Computed values

B2 cobalt aluminide by WC -> mean atomic volume 11.4 Å3/atom
Ag2Zn2AlGaSe6 (P1), [010] axis strained uniaxially by -4.5% by HISS -> effective mass of electrons 0.16 m0
BeAl2P2 (P63/mmc) by DFT-PBEsol -> mean atomic volume 16.7 Å3/atom
4H-zinc sulfide, under +5.4% shear between [0001] and [1-100] by vdW-DF2 -> effective mass of electrons 0.14 m0; vs expt.: unstrained ZnS (phase not stated): electron mass = 0.28 m_e (300 K)
ScTlSe2O8 (P-3m1) by MS2 -> calculated band-gap energy 3.98 eV
BaGdFe4O7 (I-4) by DFT (r2SCAN) -> mean density of states in a window of roughly ±0.4 eV centred on EF 0.378 states/eV per atom, spin polarisation near the Fermi level -100 %, largest atomic spin magnetic moment 6.784 μB
Co5Ni3Pt2 (Amm2), under +6.75% shear between [010] and [001] by DFT (r2SCAN) -> mean nearest-neighbour (NN) spacing 2.440 angstrom, shortest Ni–neighbor distance in the first coordination shell 2.334 angstrom, distance from Ni to its farthest first-shell neighbor 2.779 angstrom
In3Ga2As3Sb2 (Imm2), [010] axis strained uniaxially by -1.5% by MACE-MPA-0 (machine-learned potential) -> mean atomic volume 29.5 Å3/atom
Fe4PdAl5 (P4/mmm) by DFT (LDA) -> calculated band-gap energy 0.00 eV
Ag5Tl3 (C2/m) by DFT-PBEsol (remark: doubtful: the cells may differ in a second way, such as a distortion that only some of them made, so their differences needn't come from the stated change) -> mean atomic volume 20.1 Å3/atom
FeNbO3 (R-3c) by DFT-PBEsol -> mean atomic volume 11.2 Å3/atom
MoRu2Ni (P4/mmm), [100] axis strained uniaxially by +1.6% by AM05 -> mean density of states in a window of roughly ±0.2 eV centred on EF 0.683 states/eV per atom, average Fermi velocity 4.488 10⁵ m/s, energy relative to the unstrained structure 3.390 meV atom⁻¹, tension-positive uniaxial stress 5.205 GPa